Computed values

compound; case; theory; remark; desorption energy of the etch product [eV]
fluorinated monoclinic ZrO2(-111), with 18.0 F per nm²; reaction Zr(NMe2)4* → Zr vacancy + Zr(NMe2)4(g) at a top Zr atom (originally bonded to already come out onto the surface, 6.4 Å from its site, and has 6 F), in a rebuilt form of the surface, 1.33 nm² cell; r2SCAN+rVV10; "not checked against measurements; a state may be metastable; includes a rearrangement of the surface; the surface has many rebuilt forms, and lower ones may exist; the surface is metastable, as it has a lower form"; 3.49